TiO2 (titania) (P42/nmc, no. 137) was studied in PET-OMat-S+D3(BJ) (machine-learned potential), where its minimum optical phonon frequency ω_min at the Γ point (imaginary modes negative) equals -92.55 cm⁻¹.
Ba2SrTi3O9 (P4mm) was studied in PET-MAD-S 1.6 (machine-learned potential), where its cell volume per atom equals 12.6 Å^3/atom.
Experiment gives Mg (P63/mmc) a shear modulus of 16.5 GPa (hcp), a Young's modulus of 45 GPa (hcp, 298 K), a Poisson's ratio of 0.28 (hcp) and a longitudinal speed of sound of 5.8 km/s. Within DFT-LDA, α-magnesium metal is found to have an average DOS within approximately ±0.2 eV of the Fermi level of 0.368 states/eV per atom, an energy difference ΔE with respect to the R-3m phase of -3.58 meV/atom, a Voigt–Reuss–Hill shear modulus of 23.35 GPa, an E_VRH of 59.20 GPa, a ν_VRH of 0.268 and a vL (polycrystal) of 6.266 km/s.
CaMg2Bi2 (P-3m1, no. 164) was studied in WC (remark: without LO-TO splitting), where its highest phonon wavenumber at q = 0 (without LO–TO splitting) equals 231 cm⁻¹.
MgZnSSe (R3m, no. 160) was studied in vdW-DF-cx, where its hole effective mass mh* harmonically averaged over directions equals 0.346 m₀.
Na2VNbO6 (Fm-3m, no. 225) was studied in GLLB-SC, where its calculated Eg (direct) equals 1.873 eV.
Within GGA-PBEsol, TiWTe8 (P422) (+1.2% biaxial strain in the (001) plane) is found to have a unit-cell edge length a of 6.504 Å, a c of 6.735 Å, a mass per unit volume of 7.300 g/cm³, an avg. NN distance rNN of 2.820 Å, a smallest first-neighbour distance of tungsten of 2.816 Å and a maximum distance from W to its first-shell neighbors of 2.816 Å.
TmHg (Pm-3m, no. 221) was studied in GGA-PBE (remark: doubtful: the average over energy may be far from the value at the Fermi level itself, and can even change the other way), where its average DOS within approximately ±0.2 eV of the Fermi level equals 4.092 states/eV per atom, its Fermi velocity averaged over the Fermi surface equals 0.999 10⁵ m/s and its electron spin polarization in an energy window around EF equals -86.47 %.
Within GGA-PBE, SnBi (Cmce, no. 64) (uniaxial strain ε = -0.75% along [010]) is found to have a unit-cell edge length a of 11.37 Å, a cell parameter along the b axis of 6.435 Å, a c of 6.596 Å, a mass per unit volume of 9.017 g/cm³, an avg. NN distance rNN of 3.229 Å and a smallest first-neighbour distance of tin of 3.124 Å.
Within GGA-PBEsol, K2BiNbO6 (Pmm2, no. 25) (remark: without LO-TO splitting) is found to have a highest phonon wavenumber at q = 0 (without LO–TO splitting) of 688 cm⁻¹.
Cs2LiSbCl6 (Fm-3m, no. 225) (at a pressure of 4 GPa) was studied in PBE0, where its calculated bandgap energy equals 4.37 eV.
EuCoGa4 (Cmcm, no. 63) was studied in PBE+U, where its unit-cell edge length a equals 4.157 Å, its cell parameter along the b axis equals 16.14 Å and its c equals 6.616 Å.
SnSb (tin antimonide) (P4/mmm, no. 123) (uniaxially strained by +1.5% along [110], zero transverse strain) was studied in PET-OMAD-S (machine-learned potential), where its ΔE vs. the undeformed cell equals 1.798 meV/atom and its stress along the uniaxial loading direction (positive for tension) equals 1.336 GPa.
Measurements on GeS (Pnma) find a formation enthalpy of -69 kJ/mol (298 K). rock-salt germanium monosulfide was studied in r²SCAN (remark: doubtful: it includes the strain energy of another functional's geometry), where its heat of formation equals -0.17 eV/atom.
Within r²SCAN, ordered Hf0.25Ti0.75O2 (Pmmm, no. 47) (uniaxial strain ε = +0.8% along [010]) is found to have a cell volume per atom of 11.0 Å^3/atom.
BiScO3 (bismuth scandate) (R3c, no. 161) (fixed BiFeO3 cell) was studied in GGA-PBE (remark: without LO-TO splitting), where its highest phonon wavenumber at q = 0 (without LO–TO splitting) equals 701 cm⁻¹.
Within PET-OMat-S (machine-learned potential), Na4HgP2 (R-3m, no. 166) is found to have a heat of formation of -0.37 eV/atom.
Within GGA-PBE, Nb3VSe4Te4 (P3m1, no. 156) ((10-10) in-plane biaxial strain of +3%) is found to have a calculated bandgap energy of 0.00 eV.
A sheet of NbSeI2 (+1.2% biaxial strain in its plane) was studied in GGA-PBEsol, where its EA equals 4.51 eV.
CoAuCu2Sn4 (P3m1, no. 156) was studied in PET-OMat-S (machine-learned potential), where its bulk modulus K equals 84 GPa.
TiMn4Al8 (I4/mmm, no. 139) was studied in MACE-MPA-0 (machine-learned potential), where its minimum optical phonon frequency ω_min at the Γ point (imaginary modes negative) equals 51.92 cm⁻¹.
W3MnCo4P4 (Pm, no. 6) ((010) in-plane biaxial strain of -1.6%) was studied in MACE-MPA-0 (machine-learned potential), where its cell volume per atom equals 11.6 Å^3/atom.
CdHgSTe (P3m1, no. 156) (uniaxial strain ε = +1% along [0001]) was studied in GGA-PBE, where its unit-cell edge length a equals 4.444 Å, its c equals 7.358 Å, its mass per unit volume equals 6.236 g/cm³, its avg. NN distance rNN equals 2.652 Å, its smallest first-neighbour distance of cadmium equals 2.557 Å and its maximum distance from Cd to its first-shell neighbors equals 2.808 Å.
ordered Zr0.5Hf0.5O2 (I-4m2, no. 119) was studied in GGA-PBEsol (remark: without LO-TO splitting), where its highest phonon wavenumber at q = 0 (without LO–TO splitting) equals 637 cm⁻¹.
PdReTe4 (P-3m1, no. 164) (at a pressure of 3 GPa) was studied in DFT-LDA, where its average DOS within approximately ±0.2 eV of the Fermi level equals 0.887 states/eV per atom.
Within GGA-PBEsol, a free-standing 2D crystal of InSbSTe2 (fixed BiSbSTe2 cell) (remark: doubtful) is found to have an EA of 5.29 eV.
LiNiO6Cl (P312, no. 149) was studied in PET-MAD-S 1.6 (machine-learned potential), where its cell volume per atom equals 9.4 Å^3/atom.
NiAl2 (Immm, no. 71) (sheared by +1.2% between the [010] and [001] axes) was studied in LAK, where its average DOS within approximately ±0.2 eV of the Fermi level equals 0.264 states/eV per atom and its Fermi velocity averaged over the Fermi surface equals 7.498 10⁵ m/s.
Within GGA-PBE, ordered ReSe0.75Te1.25 (Pm, no. 6) (remark: doubtful: it includes the strain energy of another functional's geometry) is found to have a heat of formation of -0.01 eV/atom.
MgSnO3 (R-3) (R-3 order with 62% unlike pairs) was studied in revPBE+D3 (remark: doubtful: it includes the strain energy of another functional's geometry), where its total energy minus that of the R-3 configuration in which 25% of pairs are unlike equals 147.5 meV/atom.
BaSrTi2O6 (BST50) (I4mm, no. 107) ((001) in-plane biaxial strain of -1.2%) was studied in r²SCAN, where its CBM effective mass equals 0.64 m₀.
Measurements on unstrained SiO2 (amorphous, fused silica) find a band gap of 8.7 eV. SiO2 (silicon dioxide) (P1, no. 1) ((001) in-plane biaxial strain of -2.4%) was studied in GGA-PBEsol, where its calculated bandgap energy equals 5.75 eV.